Relaxed structures from a DFT study of these cases:
- perovskite SrZrO3 with 6 Sn for Zr in 8 formula units; one quasi-random cell, stress-free
- perovskite SrSnO3; stress-free

They can include metastable forms, forms that only their symmetry keeps from distorting, and reference structures, such as a clean host or a free molecule. Many lattices were held, and may come from another functional. Learned potentials proposed many of the starting structures, and made any amorphous part.

A crystal, started in the perovskite structure (Sn3Sr4ZrO12), relaxed in PBEsol with the lattice free:
{"group": "P2_1/m", "cell": {"a": 8.111, "b": 8.11, "c": 8.114, "beta": 90.31}, "sites": [["O", "2e", 0.031, 0.25, 0.5455], ["O", "2e", 0.0447, 0.75, 0.0273], ["O", "2e", 0.4546, 0.25, 0.4723], ["O", "2e", 0.4732, 0.75, 0.9506], ["O", "4f", 0.0371, 0.0379, 0.2497], ["O", "4f", 0.2483, 0.5398, 0.5325], ["O", "4f", 0.249, 0.038, 0.9635], ["O", "4f", 0.4676, 0.5392, 0.2479], ["Sn", "2a", 0, 0, 0], ["Sn", "2b", 0.5, 0, 0], ["Sn", "2c", 0, 0, 0.5], ["Sr", "2e", 0.2284, 0.75, 0.7628], ["Sr", "2e", 0.2357, 0.75, 0.2678], ["Sr", "2e", 0.262, 0.25, 0.23], ["Sr", "2e", 0.2674, 0.25, 0.7401], ["Zr", "2d", 0.5, 0, 0.5]]}

A crystal, started in the perovskite structure (Sn3Sr4ZrO12), relaxed in r2SCAN+rVV10 with the lattice free:
{"group": "P2_1/m", "cell": {"a": 8.106, "b": 8.109, "c": 8.109, "beta": 90.1}, "sites": [["O", "2e", 0.0245, 0.75, 0.5456], ["O", "2e", 0.0441, 0.25, 0.0283], ["O", "2e", 0.4622, 0.75, 0.4739], ["O", "2e", 0.468, 0.25, 0.9607], ["O", "4f", 0.0302, 0.538, 0.2528], ["O", "4f", 0.2509, 0.0334, 0.5335], ["O", "4f", 0.2527, 0.5388, 0.9696], ["O", "4f", 0.4659, 0.0336, 0.2506], ["Sn", "2b", 0.5, 0, 0], ["Sn", "2c", 0, 0, 0.5], ["Sn", "2d", 0.5, 0, 0.5], ["Sr", "2e", 0.2364, 0.25, 0.7573], ["Sr", "2e", 0.2413, 0.25, 0.2675], ["Sr", "2e", 0.2635, 0.75, 0.236], ["Sr", "2e", 0.2685, 0.75, 0.738], ["Zr", "2a", 0, 0, 0]]}

A crystal, started in the perovskite structure (Sn3Sr4ZrO12), relaxed in LDA with the lattice free:
{"group": "P2_1/m", "cell": {"a": 8.037, "b": 8.033, "c": 8.042, "beta": 90.32}, "sites": [["O", "2e", 0.0322, 0.25, 0.5454], ["O", "2e", 0.0445, 0.75, 0.0272], ["O", "2e", 0.4521, 0.25, 0.4715], ["O", "2e", 0.4736, 0.75, 0.9494], ["O", "4f", 0.0377, 0.0377, 0.2497], ["O", "4f", 0.2481, 0.5414, 0.533], ["O", "4f", 0.249, 0.0379, 0.963], ["O", "4f", 0.4671, 0.5406, 0.2477], ["Sn", "2a", 0, 0, 0], ["Sn", "2b", 0.5, 0, 0], ["Sn", "2c", 0, 0, 0.5], ["Sr", "2e", 0.2278, 0.75, 0.7635], ["Sr", "2e", 0.2348, 0.75, 0.2686], ["Sr", "2e", 0.2619, 0.25, 0.2291], ["Sr", "2e", 0.2683, 0.25, 0.7399], ["Zr", "2d", 0.5, 0, 0.5]]}
